Calculated properties

a single Zr adatom at a B step (with a triangular microfacet) of Cu(111); transition-state theory on PBEsol with r2SCAN+rVV10's prefactor (remark: the same calculation in r2SCAN+rVV10 missed its lab check on barriers; the adatom is metastable, as it's lower once it enters or rearranges the surface; the prefactor is assumed, and may be tenfold off; only a scale, as the barrier is under 3 kT); interlayer mass-transport rate per path, exchange mechanism, downward, at 25 °C 3.9e+11 s⁻¹; interlayer mass-transport rate per path, exchange mechanism, downward, at 100 °C 5.4e+11 s⁻¹; interlayer mass-transport rate per path, exchange mechanism, downward, at 250 °C 7.7e+11 s⁻¹; interlayer mass-transport rate per path, exchange mechanism, downward, at 400 °C 9.5e+11 s⁻¹
the reaction ScCp2Cl* → ScCp2* + Cl* on Al/Sc-terminated Al3Sc(111) precovered with 10.3 H per nm², 2.03 nm² cell; rev-vdW-DF2 (remark: this method missed its lab check on clean surfaces' barriers); activation barrier relative to the adsorbed reactant 0.57 eV; TS energy shift, covered minus clean surface, gas-referenced 0.58 eV
rutile SnO2 (P4_2/mnm, no. 136), Ag substituting for Sn, charge -1, spin 1, about D2h symmetry, nucleus: Sn with 6 O at 2.02 to 2.08 Å, 3.71 Å from the atom with the most spin, mean of 4 alike; DD-PBE0 on HSE06 geometries; spin density integrated over the atom's Voronoi cell 0.001 electrons
MgO (Fm-3m), Li on Mg's site next to a vacancy of Mg, charge -1, spin 1, about C2v symmetry, nucleus: Mg with 6 O at 2.02 to 2.20 Å, 2.2 Å from the atom with the most spin, mean of 2 alike; hybrid DFT (HSE06) (remark: the isotropic part lacks core polarization); ²⁵Mg A-tensor eigenvalue closest to zero 1.25 MHz; principal value of A(²⁵Mg) with the second-largest magnitude 2.80 MHz; magnesium-25 hyperfine interaction along the principal axis of strongest coupling 2.81 MHz